DFT results

Task: estimate the r2SCAN+rVV10 result for Rh on Ge's site in Ge4Se3S (P-1) (an ordered alloy, on the 2i site with 1 S + 2 Se neighbours at a mean 2.53 Å) (remark: this charge state isn't settled).
Answer: Bader charge on Rh for defect charge state q = -1 0.04 e